Simulation summary

When a free-standing HfO2 slab (parent phase: monoclinic P21/c, orientation: (-101), cation layers: 8) (-1.5% equibiaxial strain, adsorbate-free) is calculated with r2SCAN+rVV10 (remark: not checked against measurements), the mean bond length in cation layer 1 (counted from the surface, mean of both faces) is 2.073 Å, the mean bond length in cation layer 2 (counted from the surface, mean of both faces) is 2.118 Å, the mean bond length in cation layer 3 (counted from the surface, mean of both faces) is 2.119 Å and the mean bond length in cation layer 4 (counted from the surface, mean of both faces) is 2.116 Å.
We ran r2SCAN+rVV10 on a nonpolar o-phase (Pbcn) ZrO2 (001) film with 2 layers of metal ions and vacuum on both sides (bare slab, Miller indices for a 5.0 × 5.6 × 5.2 Å cell) (remark: not checked against measurements; the Pbcn crystal isn't quite a minimum; the film left that phase as it relaxed, and what it became depends on the search) and found that its mean bond length in cation layer 1 (counted from the surface, mean of both faces) is 2.048 Å.